Calculated properties

Crystal & Space group & Case & Theory & Remark & Result \\
\hline
PtPd$_{3}$Ni$_{4}$Si$_{8}$ & #6 & neutral vacancy on the Pd sublattice (V$_{Pd}$) (site 1 of 3), periodic cell with 32 atoms & r2SCAN & - & DOS near E$_{F}$ (about ±0.4 eV) 0.270 states/eV per atom \\
TaW$_{3}$S$_{7}$Se & #6 & - & optB88-vdW & - & DOS near E$_{F}$ (about ±0.4 eV) 0.272 states/eV per atom \\
Zr$_{2}$TiRh$_{3}$ & #71 & - & HSE12s & - & DOS near E$_{F}$ (about ±0.4 eV) 0.412 states/eV per atom \\
Ti6C3SO & C2 & - & SCAN+rVV10 & - & DOS near E$_{F}$ (about ±0.4 eV) 0.423 states/eV per atom \\
ScNi$_{3}$Ga$_{2}$ & #194 & - & r2SCAN+rVV10 & - & DOS near E$_{F}$ (about ±0.4 eV) 0.461 states/eV per atom \\
Sr2YAg2 & P4/mbm & - & rev-vdW-DF2 & - & DOS near E$_{F}$ (about ±0.4 eV) 0.898 states/eV per atom \\
Sc3C2Sb & P63/mmc & Nb substituting for Sc (3-fold site), 1 in 18 & HSEsol & doubtful: the cells may differ in a second way, such as a distortion that only some of them made, so their differences needn't come from the stated change & DOS near E$_{F}$ (about ±0.4 eV) 0.254 states/eV per atom \\
Nb$_{3}$Mo$_{4}$ & #160 & - & MS-B86bl & - & DOS near E$_{F}$ (about ±0.4 eV) 0.563 states/eV per atom \\
Pt$_{7}$Al & #225 & neutral vacancy on the Al sublattice (V$_{Al}$), periodic cell with 32 atoms & PBEsol & - & DOS near E$_{F}$ (about ±0.4 eV) 1.006 states/eV per atom \\
L21 TaCo$_{2}$Al & - & substitutional Sb on the Co site (Sb$_{Co}$), substituted fraction x = 1/16 & r2SCAN & - & DOS near E$_{F}$ (about ±0.4 eV) 0.214 states/eV per atom; spin polarization P close to the Fermi level 76.75 %; net spin magnetisation per cell 18 μ_B; highest spin moment of any atom 1.329 μ_B \\
ZrVCu$_{2}$Ge$_{4}$ & #99 & substitutional In on the Ge site (In$_{Ge}$) (next to 4 Cu and 4 V), substituted fraction x = 1/16 & PBEsol & - & DOS near E$_{F}$ (about ±0.4 eV) 0.370 states/eV per atom \\
Ca$_{3}$FeN$_{3}$ & #176 & neutral vacancy on the N sublattice (V$_{N}$), periodic cell with 28 atoms & r2SCAN+rVV10 & - & DOS near E$_{F}$ (about ±0.4 eV) 0.239 states/eV per atom; spin polarization P close to the Fermi level 18.74 %; net spin magnetisation per cell 0.766 μ_B; highest spin moment of any atom 2.548 μ_B \\
Mg4LaZn8 & C2/m & neutral Zn vacancy (site 2 of 4), 26-atom cell & HSE06 & - & DOS near E$_{F}$ (about ±0.4 eV) 0.284 states/eV per atom \\
La$_{3}$PtSi$_{3}$ & #2 & neutral vacancy on the Si sublattice (V$_{Si}$) (next to 2 Si), periodic cell with 28 atoms & r2SCAN & - & DOS near E$_{F}$ (about ±0.4 eV) 0.714 states/eV per atom \\
Sr3Pt & P312 & Y substituting for Sr, 1 in 18 & OFR2 & - & DOS near E$_{F}$ (about ±0.4 eV) 0.699 states/eV per atom \\
Ca5Mg & P4/mmm & neutral Ca vacancy (site 3 of 3), 24-atom cell & HSE06 & - & DOS near E$_{F}$ (about ±0.4 eV) 0.871 states/eV per atom \\
LaCoGeN & P4/nmm & neutral Co vacancy, 32-atom cell & rev-vdW-DF2 & - & DOS near E$_{F}$ (about ±0.4 eV) 0.521 states/eV per atom \\
Ti$_{3}$In & #221 & - & rev-vdW-DF2 & - & DOS near E$_{F}$ (about ±0.4 eV) 1.329 states/eV per atom \\
La2MnAu3Ge4 & P-4m2 & - & HSE06 & - & DOS near E$_{F}$ (about ±0.4 eV) 0.248 states/eV per atom; spin polarization P close to the Fermi level 8.76 %; highest spin moment of any atom 4.314 μ_B \\
ZnWN$_{2}$ & #186 & - & PBEsol & - & DOS near E$_{F}$ (about ±0.4 eV) 0.055 states/eV per atom \\
GdAgSi & P-62m & Hf substituting for Gd, 1 in 9 & PBEsol & - & DOS near E$_{F}$ (about ±0.4 eV) 0.394 states/eV per atom; spin polarization P close to the Fermi level -29.47 %; net spin magnetisation per cell 56.33 μ_B; highest spin moment of any atom 7.008 μ_B \\
Hf$_{4}$ZnGaN$_{2}$ & #187 & neutral vacancy on the Zn sublattice (V$_{Zn}$), periodic cell with 32 atoms & r2SCAN+SOC & - & DOS near E$_{F}$ (about ±0.4 eV) 0.372 states/eV per atom \\
Fe$_{2}$CoGe & #216 & - & r2SCAN+rVV10 & - & DOS near E$_{F}$ (about ±0.4 eV) 0.608 states/eV per atom; spin polarization P close to the Fermi level -30.86 %; highest spin moment of any atom 2.845 μ_B \\
Mo$_{3}$VSe$_{7}$Te & #8 & - & LDA & - & DOS near E$_{F}$ (about ±0.4 eV) 0.446 states/eV per atom \\
Ru2B3 & P63/mmc & Pd substituting for Ru, 3.57% Pd & r2SCAN+rVV10 & - & DOS near E$_{F}$ (about ±0.4 eV) 0.211 states/eV per atom \\
Cr2Rh & Fd-3m & Ni substituting for Cr, 1 in 16 & HSE06 & - & DOS near E$_{F}$ (about ±0.4 eV) 0.505 states/eV per atom \\
HfTiZr4Ga4 & P4/m & - & WC & - & DOS near E$_{F}$ (about ±0.4 eV) 1.017 states/eV per atom; spin polarization P close to the Fermi level -0.41 %; highest spin moment of any atom 0.849 μ_B \\
Ge$_{3}$Si & #148 & neutral native Ge interstitial (Ge$_{i}$), periodic cell with 64 atoms & r2SCAN & doubtful: the cell, or its vacuum, may be too small for this result & DOS near E$_{F}$ (about ±0.4 eV) 0.225 states/eV per atom \\
Nb$_{5}$Au$_{2}$ & #139 & neutral vacancy on the Nb sublattice (V$_{Nb}$) (next to 14 Nb), periodic cell with 35 atoms & PBEsol & - & DOS near E$_{F}$ (about ±0.4 eV) 0.955 states/eV per atom \\
orthorhombic Pt$_{3}$Si & - & - & MS-B86bl & - & DOS near E$_{F}$ (about ±0.4 eV) 0.327 states/eV per atom \\
V$_{9}$Mo$_{2}$ & #12 & - & r2SCAN & - & DOS near E$_{F}$ (about ±0.4 eV) 1.300 states/eV per atom \\
YCo$_{2}$Zn$_{10}$ & #12 & neutral vacancy on the Zn sublattice (V$_{Zn}$) (14-fold site), periodic cell with 26 atoms & r2SCAN & - & DOS near E$_{F}$ (about ±0.4 eV) 0.391 states/eV per atom; spin polarization P close to the Fermi level -7.70 %; net spin magnetisation per cell 6.027 μ_B; highest spin moment of any atom 1.652 μ_B \\